Computed values

Crystal; System; Method; Remark; Result
Si(100)-(2×1) with two Cl per dimer, one on each dimer atom; "reaction BuSH → SBu* + H* (by S-H scission, opening one of the surface's Si-Si bonds; BuSH = butanethiol), 1.18 nm² cell, gas at 10 Pa"; transition-state theory on rev-vdW-DF2//r²SCAN+rVV10; "this method missed its lab check on sticking probabilities; the product can fall back, so it assumes a further step that takes 1 s; with estimated vibrations"; "log10 of the net rate per site in s⁻¹, ignoring competing reactions (150 °C) -15.8; log10 of the net rate per site in s⁻¹, ignoring competing reactions (250 °C) -15.5; log10 of the net rate per site in s⁻¹, ignoring competing reactions (350 °C) -15.4; log10 of the net rate per site in s⁻¹, ignoring competing reactions (450 °C) -15.3"
amorphous SiO2 with 4.1 OH per nm²; "reaction O-H* + Hf(NMe2)4 → O-Hf(NMe2)3* + HNMe2 (Hf(NMe2)4 = tetrakis(dimethylamido)hafnium) at a full inhibitor layer of 1,3-diisopropylimidazol-2-ylidene (bound by IiPr + H* → C9H17N2*; 0.7 per nm²), 1.45 nm² cell, gas at 10 Pa"; transition-state theory on rev-vdW-DF2//r²SCAN+rVV10; "not checked against measurements; from a constrained structure, not a true saddle; one patch of a glass that a learned potential made; the slab has a lower form; with estimated vibrations"; "log10 of the net rate per site in s⁻¹, ignoring competing reactions (150 °C) 4.1; log10 of the net rate per site in s⁻¹, ignoring competing reactions (250 °C) 3.5; log10 of the net rate per site in s⁻¹, ignoring competing reactions (350 °C) 2.2"
amorphous Si3N4 with 4.3 NH2 and 4.3 NH per nm², carrying the product of Ru(chd)(CO)3 → Ru(chd)(CO)2* + CO; reaction Ru(chd)(CO)2* + H2 → RuH(CO)2(chd·H)* (and then RuC8H10O2 leaves to the gas), 1.16 nm² cell, gas at 10 Pa; transition-state theory on optB88-vdW//r²SCAN+rVV10; "not checked against measurements; an upper limit; its edge-sharing tetrahedra may be unusually reactive; one patch of a glass that a learned potential made; the slab has a lower form"; "log10 of the net rate per site in s⁻¹, ignoring competing reactions (150 °C) -4.8; log10 of the net rate per site in s⁻¹, ignoring competing reactions (250 °C) -3.1; log10 of the net rate per site in s⁻¹, ignoring competing reactions (350 °C) -2.0; log10 of the net rate per site in s⁻¹, ignoring competing reactions (450 °C) -1.2"
amorphous Al2O3 with 7.2 OH/nm²; "reaction O-H* + MoO2Cl2 → O-MoO2Cl* + HCl at a full inhibitor layer of CF3COOH (bound by CF3COOH + OH* → C2O2F3* + H2O; 3.6 per nm²), 1.11 nm² cell, gas at 10 Pa"; transition-state theory on rev-vdW-DF2//r²SCAN+rVV10; "not checked against measurements; an unconfirmed saddle; one patch of a glass that a learned potential made; other bonds change too; the slab has a lower form; with estimated vibrations"; "log10 of the net rate per site in s⁻¹, ignoring competing reactions (250 °C) -9.8; log10 of the net rate per site in s⁻¹, ignoring competing reactions (400 °C) -7.7; log10 of the net rate per site in s⁻¹, ignoring competing reactions (550 °C) -6.4"
clean tungsten (110) surface; "reaction HfCpCl3 → Hf(C5H5)Cl2* + Cl* (HfCpCl3 = trichloro(cyclopentadienyl)hafnium) at a full inhibitor layer of acetic acid (bound by AcOH → C2H3O2* + ½ H2; 7.4 per nm²), less one molecule per cell,, 1.48 nm² cell, gas at 10 Pa"; transition-state theory on optB88-vdW//r²SCAN+rVV10; "not checked against measurements; a product has no bond to the surface, and might desorb; its electronic state is in doubt; the inhibitors move aside, over an unknown barrier; the product can fall back, so it assumes a further step that takes 1 s; with estimated vibrations"; "log10 of the net rate per site in s⁻¹, ignoring competing reactions (150 °C) -30.6; log10 of the net rate per site in s⁻¹, ignoring competing reactions (250 °C) -27.6; log10 of the net rate per site in s⁻¹, ignoring competing reactions (350 °C) -25.5"
amorphous HfO2 with 6.7 OH/nm²; "reaction O-H* + HfCl4 → O-HfCl3* + HCl at a full inhibitor layer of (dimethylamino)trimethylsilane (bound by SiMe3(NMe2) + H* → SiC3H9* + C2H7N; 2.5 per nm²), 1.19 nm² cell, gas at 10 Pa"; transition-state theory on r²SCAN+rVV10; "not checked against measurements; one patch of a glass that a learned potential made; with estimated vibrations"; "log10 of the net rate per site in s⁻¹, ignoring competing reactions (150 °C) 1.3; log10 of the net rate per site in s⁻¹, ignoring competing reactions (250 °C) 1.1; log10 of the net rate per site in s⁻¹, ignoring competing reactions (350 °C) 0.6"
bare TiN(100) surface; reaction Si(nPr)(OMe)3 → Si(nPr)(OMe)2* + OMe* (Si(nPr)(OMe)3 = trimethoxy(propyl)silane), 1.16 nm² cell, gas at 10 Pa; transition-state theory on optB88-vdW//r²SCAN+rVV10; "r2SCAN+rVV10 missed its lab check on sticking probabilities; crowded by its periodic images; the product can fall back, so it assumes a further step that takes 1 s"; "log10 of the net rate per site in s⁻¹, ignoring competing reactions (150 °C) -0.9; log10 of the net rate per site in s⁻¹, ignoring competing reactions (250 °C) -0.4; log10 of the net rate per site in s⁻¹, ignoring competing reactions (350 °C) -1.7; log10 of the net rate per site in s⁻¹, ignoring competing reactions (450 °C) -3.7"
clean ruthenium (0001) surface; "reaction C6H17N2Si* + H2O → SiMe2(NMe2)2 + OH* at a full inhibitor layer of bis(dimethylamino)dimethylsilane (bound by SiMe2(NMe2)2 → SiC6H17N2* + ½ H2; 1.9 per nm²), 1.57 nm² cell, gas at 10 Pa"; transition-state theory on optB88-vdW//r²SCAN+rVV10; "r2SCAN+rVV10 missed its lab check on layers' densities and losses; the loss may only thin the layer; the reference surface relaxed to a lower form"; "log10 of the net rate per site in s⁻¹, ignoring competing reactions (150 °C) -3.7; log10 of the net rate per site in s⁻¹, ignoring competing reactions (250 °C) -2.8; log10 of the net rate per site in s⁻¹, ignoring competing reactions (350 °C) -2.1; log10 of the net rate per site in s⁻¹, ignoring competing reactions (450 °C) -1.7"
clean copper (111) surface; "reaction Ru(tmm)(CO)3 → Ru(tmm)(CO)2* + CO* (Ru(tmm)(CO)3 = tricarbonyl(trimethylenemethane)ruthenium) at a full inhibitor layer of benzenethiol (bound by PhSH → C6H5S* + ½ H2; 5.4 per nm²), 1.48 nm² cell, gas at 10 Pa"; transition-state theory on optB88-vdW//r²SCAN+rVV10; "not checked against measurements; a surface atom is drawn up, over an unknown barrier; from a constrained structure, not a true saddle; the final products' energy is unknown; with estimated vibrations"; "log10 of the net rate per site in s⁻¹, ignoring competing reactions (150 °C) -26.7; log10 of the net rate per site in s⁻¹, ignoring competing reactions (250 °C) -21.7; log10 of the net rate per site in s⁻¹, ignoring competing reactions (350 °C) -18.3"
hydroxylated (-111) surface of monoclinic ZrO2, with 4.5 bridging OH groups per nm²; "reaction O-H* + HfCl4 → O-HfCl3* + HCl at a full inhibitor layer of aniline (bound by aniline + OH* → C6H6N* + H2O; 2.3 per nm²), 1.33 nm² cell, gas at 10 Pa"; transition-state theory on HSE06-D3(BJ)//r²SCAN+rVV10; "not checked against measurements; an unconfirmed saddle; the separated products may be too high; with estimated vibrations"; "log10 of the net rate per site in s⁻¹, ignoring competing reactions (150 °C) 4.2; log10 of the net rate per site in s⁻¹, ignoring competing reactions (250 °C) 4.1; log10 of the net rate per site in s⁻¹, ignoring competing reactions (350 °C) 4.1"
bare Mo(110); "reaction AlEt3 → C6H14Al* + H* (by C-H scission; AlEt3 = triethylaluminium) at a full inhibitor layer of aniline (bound by aniline → C6H6N* + ½ H2; 2.6 per nm²), 1.54 nm² cell, gas at 10 Pa"; transition-state theory on rev-vdW-DF2//r²SCAN+rVV10; "not checked against measurements; assumes that the H is carried off; other bonds change too; with estimated vibrations"; "log10 of the net rate per site in s⁻¹, ignoring competing reactions (150 °C) -15.1; log10 of the net rate per site in s⁻¹, ignoring competing reactions (250 °C) -12.8; log10 of the net rate per site in s⁻¹, ignoring competing reactions (350 °C) -11.1"